Computed values

1. rhombohedral TlBe2NpCl8 (R-3, #148): r2SCAN+U Tl 6s PDOS per atom integrated over occupied states 2.0, Tl 6s-band center vs. VBM (occupied states) -3.63 eV, Tl 6p PDOS per atom integrated over occupied states 0.5, Np 6d PDOS per atom integrated over occupied states 1.5, Np 5f PDOS per atom integrated over occupied states 4.2, Np 5f-band center vs. VBM (occupied states) -0.28 eV